## rhombohedral Sc4RhCo2Mg (R-3m, rhombohedral)
PET-OMat-S (machine-learned potential) results
remark: without LO-TO splitting
highest Γ-point phonon frequency: 313 cm^-1

## monoclinic ordered Cd0.625Mg0.375S0.875Te0.125 (Cm, monoclinic)
PET-OMat-S (machine-learned potential) results
remark: without LO-TO splitting
highest Γ-point phonon frequency: 333 cm^-1

## tetragonal ordered MgW0.5Mo0.5 (P4mm, tetragonal)
MACE-MPA-0 (machine-learned potential) results
remark: without LO-TO splitting
highest Γ-point phonon frequency: 235 cm^-1

## Mo2WAl (P4/mmm)
optPBE-vdW results
remark: without LO-TO splitting
highest Γ-point phonon frequency: 325 cm^-1

## InMnGaF6 (P312)
DFT (LDA) results
remark: without LO-TO splitting
highest Γ-point phonon frequency: 524 cm^-1

## orthorhombic CrFe2Si3 (Cmmm, orthorhombic)
DFT (PBEsol) results
remark: without LO-TO splitting
highest Γ-point phonon frequency: 465 cm^-1

## monoclinic C6H14O5 (C2, monoclinic), at 4.5 GPa
HSE06+D3(BJ) results
remark: without LO-TO splitting
highest Γ-point phonon frequency: 3398 cm^-1

## trigonal BaFeSO6 (P312, trigonal)
PET-OMat-S+D3(BJ) (machine-learned potential) results
remark: without LO-TO splitting
highest Γ-point phonon frequency: 717 cm^-1

## cubic RbKZnTe (F-43m, cubic)
optB88-vdW results
remark: without LO-TO splitting
highest Γ-point phonon frequency: 103 cm^-1

## triclinic C14H12N2O4 (P-1, triclinic), at 3 GPa
PET-OMAD-S+D3(BJ) (machine-learned potential) results
remark: without LO-TO splitting
highest Γ-point phonon frequency: 3148 cm^-1

## monoclinic Ag7Cu3 (C2/m, monoclinic)
EAM (force field) results
remark: without LO-TO splitting
highest Γ-point phonon frequency: 222 cm^-1

## SrMgAl4 (P6/mmm)
PET-OMat-S (machine-learned potential) results
remark: without LO-TO splitting
highest Γ-point phonon frequency: 306 cm^-1